Within transition-state theory on optB88-vdW//r²SCAN+rVV10, the reaction Ru(EtCp)2 → C14H17Ru* + H* (by C-H scission; Ru(EtCp)2 = bis(ethylcyclopentadienyl)ruthenium) at a full inhibitor layer of butylphosphonic acid (bound by BuPO3H2 → PC4H10O3* + ½ H2; 5.9 per nm²), less one molecule per cell, on bare Mo(110) slab (A = 1.54 nm², P = 10 Pa) (remark: not checked against measurements; a structure isn't fully relaxed; from a constrained structure, not a true saddle; the reference layer relaxed to a lower form; with estimated vibrations) is found to have a Arrhenius activation energy of the reaction from the adsorbed state (250 °C) of 4.21 eV, a log10 of the rate constant of the reaction from the adsorbed state in s⁻¹ (250 °C) of -27.7 and a log10 of the reaction probability per collision (250 °C) of -38.7.

The reaction O-H* + BuCHCH2 → O-(BuCHCH2·H)* (BuCHCH2 = 1-hexene) on amorphous SiO2 with 4.1 OH/nm² (A = 1.45 nm², P = 10 Pa) was studied in transition-state theory on HSE06-D3(BJ)//r²SCAN+rVV10 (remark: r2SCAN+rVV10 missed its lab check on sticking probabilities; a higher saddle may lie on the way; an unconfirmed saddle; an upper limit; from a constrained structure, not a true saddle; one patch of a glass that a learned potential made; the slab has a lower form), where its Arrhenius activation energy of the reaction from the adsorbed state (250 °C) equals 1.57 eV, its log10 of the rate constant of the reaction from the adsorbed state in s⁻¹ (250 °C) equals -2.5, its log10 of the reverse rate constant in s⁻¹ (250 °C) equals -4.8 and its log10 of the forward rate per site in s⁻¹, ignoring the reverse reaction (250 °C) equals -8.6.

The reaction Hf(NMe2)4 → C8H23HfN4* + H* (by C-H scission; Hf(NMe2)4 = tetrakis(dimethylamido)hafnium) at a full inhibitor layer of (dimethylamino)trimethylsilane (bound by SiMe3(NMe2) → SiC5H14N* + ½ H2; 2.0 per nm²), less one molecule per cell, on bare W(110) (1.48 nm² cell, gas at 10 Pa) was studied in transition-state theory on optB88-vdW//r²SCAN+rVV10 (remark: not checked against measurements; an unconfirmed saddle; with estimated vibrations), where its Arrhenius activation energy of the reaction from the adsorbed state (250 °C) equals 0.33 eV, its log10 of the rate constant of the reaction from the adsorbed state in s⁻¹ (250 °C) equals 9.9, its log10 of the reverse rate constant in s⁻¹ (250 °C) equals 6.0 and its log10 of the reaction probability per collision (250 °C) equals 0.0.

Within transition-state theory on r²SCAN+rVV10, the reaction AlMe2(OiPr) → C5H12AlO* + H* (by C-H scission, on the surface's metal atoms; AlMe2(OiPr) = isopropoxodimethylaluminium) on bare TiN(100) (1.16 nm² cell, gas at 10 Pa) (remark: this method missed its lab check on sticking probabilities) is found to have a Arrhenius activation energy of the reaction from the adsorbed state (250 °C) of 1.81 eV, a log10 of the prefactor of the reaction from the adsorbed state in s⁻¹ (250 °C) of 12.6, a log10 of the rate constant of the reaction from the adsorbed state in s⁻¹ (250 °C) of -4.8, a log10 of the reverse rate constant in s⁻¹ (250 °C) of 4.6 and a log10 of the reaction probability per collision (250 °C) of 0.0.

The reaction [C5H7O2]* + Ru(EtCp)2 → EtCp* + [C5H7O2]Ru(EtCp)* (Ru(EtCp)2 = bis(ethylcyclopentadienyl)ruthenium) at a full inhibitor layer of acetylacetone (enol) (bound by Hacac + OH* → C5H7O2* + H2O; 3.6 per nm²) on amorphous Al2O3 with 7.2 OH/nm² (A = 1.11 nm², P = 10 Pa) was studied in transition-state theory on HSE06-D3(BJ)//r²SCAN+rVV10 (remark: not checked against measurements; a surface atom is drawn up, over an unknown barrier; crowded by its periodic images; from a constrained structure, not a true saddle; one patch of a glass that a learned potential made; the slab has a lower form; with estimated vibrations), where its Arrhenius activation energy of the reaction from the adsorbed state (250 °C) equals 4.39 eV and its log10 of the rate constant of the reaction from the adsorbed state in s⁻¹ (250 °C) equals -30.4.

The reaction OH* + AcOH → OAc* + H2O (AcOH = acetic acid) on amorphous TiO2 with 4.1 OH/nm² (A = 1.46 nm², P = 10 Pa) was studied in transition-state theory on r²SCAN+rVV10 (remark: this method missed its lab check on sticking probabilities; one patch of a glass that a learned potential made), where its Arrhenius activation energy of the reaction from the adsorbed state (250 °C) equals 0.12 eV, its log10 of the prefactor of the reaction from the adsorbed state in s⁻¹ (250 °C) equals 12.7, its log10 of the rate constant of the reaction from the adsorbed state in s⁻¹ (250 °C) equals 11.5, its log10 of the reverse rate constant in s⁻¹ (250 °C) equals 12.3 and its log10 of the reaction probability per collision (250 °C) equals 0.0.

The reaction O-H* + MoO2Cl2 → O-MoO2Cl* + HCl at a full inhibitor layer of bis(dimethylamino)dimethylsilane (bound by SiMe2(NMe2)2 + H* → SiC4H12N* + C2H7N; 2.3 per nm²) on hydroxylated monoclinic ZrO2(-111), with 4.5 bridging OH per nm² (1.33 nm² cell, gas at 10 Pa) was studied in transition-state theory on optB88-vdW//r²SCAN+rVV10 (remark: not checked against measurements; an unconfirmed saddle; the reference layer relaxed to a lower form; with estimated vibrations), where its Arrhenius activation energy of the reaction from the adsorbed state (400 °C) equals 1.90 eV, its log10 of the rate constant of the reaction from the adsorbed state in s⁻¹ (400 °C) equals -3.3 and its log10 of the reaction probability per collision (400 °C) equals -17.6.

The reaction HfCp(NMe2)3 → C11H22HfN3* + H* (by C-H scission; HfCp(NMe2)3 = (cyclopentadienyl)tris(dimethylamido)hafnium) at a full inhibitor layer of pyrrole (bound by pyrrole → C4H4N* + ½ H2; 4.0 per nm²) on bare Cu(111) slab (A = 1.48 nm², P = 10 Pa) was studied in transition-state theory on rev-vdW-DF2//r²SCAN+rVV10 (remark: not checked against measurements; an unconfirmed saddle; the inhibitors move aside, over an unknown barrier; with estimated vibrations), where its Arrhenius activation energy of the reaction from the adsorbed state (250 °C) equals 0.97 eV, its log10 of the rate constant of the reaction from the adsorbed state in s⁻¹ (250 °C) equals 3.4 and its log10 of the reaction probability per collision (250 °C) equals -8.8.